Computed values

| formula | space group | case | method | theoretical band gap [eV] | measured |
|---|---|---|---|---|---|
| ordered CaTe₀.₂Se₀.₈ | Immm | at 1.5 GPa | TASK | 3.0 | - |
| Hf4N | Pm-3m | -1.5% uniaxial strain along [001] | DFT-HSE06 | 0.0 | - |
| Cd₂MgSTe₂ | P3m1 | - | DFT-HSE06 | 1.6 | - |
| potassium cadmium telluride (K₂CdTe₂) | Ibam | - | WC | 1.7 | - |
| Rh₃Al₅ intermetallic | P4mm | - | HISS | 0.0 | - |
| chalcopyrite zinc germanium diarsenide | I4̄2d | - | evGW0@r2SCAN | 1.2 | band gap 1.15 eV |
| NiZn₈ intermetallic | I4/mmm | in the NiAg₈ lattice | DFT-r2SCAN | 0.0 | - |
| Cd3BiClI2 | Pm | - | DFT-PBEsol | 0.0 | - |
| Al2SSe2 | Cc | -1% biaxial strain in the (010) plane | DFT-HSE06 | 3.6 | - |
| scandium silver selenide (ScAgSe₂) | C2/m | - | r2SCANh | 1.5 | - |
| Sr2IrZnC | P4/mmm | on the lattice of Sr2IrAuC | MS0 | 0.0 | - |
| AlSiCN | P3m1 | at 2 GPa | DFT (LDA) | 3.3 | - |
| SnGe₃Se₂Te₂ | R3m | - | DFT-HSE06 | 0.7 | - |
| alpha-aluminum trifluoride | - | - | DFT-HSE06 | 10.5 | band gap 11.0 eV (approximate value) |
| B3 beryllium monosulfide | - | - | DD-r2SCANH | 4.7 | band gap 5.5 eV |
| hexagonal zinc metatitanate | - | +1.5% uniaxial strain parallel to [0001] | DFT-r2SCAN | 3.5 | unstrained ZnTiO3 (R-3): band gap 3.06 eV |